Computed values

rev-vdW-DF2 on r2SCAN+rVV10 geometries predicts that the reaction Si-N + CH3OH → Si-OCH3 + H-N of one molecule with one Si-N bond in hydrogenated amorphous silicon carbonitride (a-SiCN:H, 39 at.% H, Si₃₆N₂₂C₂₈H₅₄ cell) (for one typical Si–N bond of length 1.77 Å, Si bound to 1 N and 3 C, departing N bound to 3 Si, Si–N–Si angles of 113° and 119° to this bond) (remark: not checked against measurements; the glass is a bond-switching model) has an energy of the molecule beside the bond before it reacts (relative to the free gas and the empty glass) of -0.32 eV. r2SCAN+rVV10 gives the reaction Si-CH3 + H2 → Si-H + CH4 of one molecule with one Si-CH3 bond in methylated silica glass (SiCOH) with three Si atoms for every two methyl groups (simulation cell Si₂₇C₁₈O₄₅H₅₄) (single site chosen for a low-energy product: bond length 1.84 Å, Si under attack with 3 O and 1 C neighbors, departing C with 3 H and 1 Si neighbors and angles to the bond of 107°, 112° and 113°) (remark: not checked against measurements; the glass is a bond-switching model) an energy of the molecule beside the bond before it reacts (relative to the free gas and the empty glass) of 0.00 eV.